First-principles data

Crystal, Space group, Method, Remark, Enthalpy of mixing ΔH_mix from the P-62m end members ScRhGe and ScAgGe [meV/atom]
orthorhombic AgGe3Rh2Sc3, No. 38, DFT-PBEsol, doubtful: the cell and its end members may not have kept one structure, 27.00